Computed values

Q: What does transition-state theory on ωB97M-V//r2SCAN+rVV10 give for the reaction Cl* + H* → HCl(g) (recombinative desorption) at the two atoms of one dimer (Si-Cl and Si-H) on otherwise H-covered Si (001)-2×1 surface with −1.5% in-plane lattice strain (2.29 nm² cell) (remark: r2SCAN+rVV10 missed its lab check on barriers; the products lie above the transition state; the saddle may be that of another motion)?
A: The log10[k(400 °C)/s⁻¹] is -6.5, the log10[k(600 °C)/s⁻¹] is -1.6, the log10[k(800 °C)/s⁻¹] is 1.5 and the log10[k(1000 °C)/s⁻¹] is 3.6.

Task: estimate the transition-state theory on rev-vdW-DF2//r2SCAN+rVV10 result for the reaction SiCl2(g) + H* → SiHCl2* (insertion in a surface bond) at a surface Si atom on hydrogen-passivated silicon (001) 2×1 surface with one buried Ge atom just under the reaction site (2.36 nm² cell) (remark: not checked against measurements).
Answer: log k (base 10, s⁻¹) referenced to the adsorbed state, T = 800 °C 9.3 and log k (base 10, s⁻¹) referenced to the adsorbed state, T = 1000 °C 9.7

Q: What does transition-state theory on r2SCAN+rVV10 give for the etch step (*CH2)(*O)2SiF + HF(g) + HF(g) → (*CH2)(*O)SiF2 + *OH + HF(g) (HF breaking the Si-O back bond, with a second HF as the proton's relay; CH2 in place of one of the site's O neighbours) on (101) surface of α-cristobalite SiO$_2$ with a single-silanol density of 4.9 nm⁻² (1.63 nm² cell) (remark: this method missed its lab check on barriers; a higher saddle may lie on the way)?
A: The decadic logarithm of the barrier-crossing rate constant in s⁻¹ from the adsorbed state at 25 °C is -15.5, the decadic logarithm of the barrier-crossing rate constant in s⁻¹ from the adsorbed state at 250 °C is -3.8 and the decadic logarithm of the barrier-crossing rate constant in s⁻¹ from the adsorbed state at 600 °C is 2.4.